{"formula": "K2BiTi2NbO9", "sg": "Pmm2", "xc": "r²SCAN, an upper bound", "E_nonpolar − E_polar [meV per atom]": 47.6, "energy barrier for polarization reversal [meV per atom]": 47.6}
{"formula": "LiMnF3", "sg": "P3c1", "xc": "r²SCAN+U, an upper bound", "E_nonpolar − E_polar [meV per atom]": -15.1, "energy barrier for polarization reversal [meV per atom]": 96.4}
{"formula": "CaMnO3", "sg": "Pnma", "xc": "r²SCAN+U, an upper bound", "E_nonpolar − E_polar [meV per atom]": 0.0, "energy barrier for polarization reversal [meV per atom]": 0.0}
{"formula": "RbSnF3", "sg": "Pnma", "xc": "r²SCAN, an upper bound", "E_nonpolar − E_polar [meV per atom]": 0.0, "energy barrier for polarization reversal [meV per atom]": 0.0}